m-ZrO2, nitrogen interstitial defect, net spin 0 μB at charge +5 and 1 μB at charge +4, in a metastable form at charge +5; r²SCAN (remark: one charge is never the lowest (negative U); an unsure charge correction; one charge would lose its carrier to a band; such values missed their lab check); ħω_eff, charge state q = +5, along the +5/+4 configuration coordinate: 46 meV; energy released on relaxing charge state +4 from the equilibrium geometry of charge state +5 to its own: 1.46 eV; S_HR in charge state +4, from the geometry of charge state +5: 28; ħω_eff, charge state q = +4, along the +5/+4 configuration coordinate: 48 meV; 0 K emission peak width (FWHM) for capture of a CBM electron by the +5 charge state: 0.54 eV
zinc-blende GaAs [F-43m], Na on Ga's site, net spin 1 μB at charge -1 and 0 μB at charge -2; HSE06 (remark: such values missed their lab check); ħω_eff, charge state q = -1, along the -1/-2 configuration coordinate: 10 meV; energy released on relaxing charge state -2 from the equilibrium geometry of charge state -1 to its own: 0.25 eV; S_HR in charge state -2, from the geometry of charge state -1: 24; ħω_eff, charge state q = -2, along the -1/-2 configuration coordinate: 10 meV; 0 K emission peak width (FWHM) for capture of a CBM electron by the -1 charge state: 0.10 eV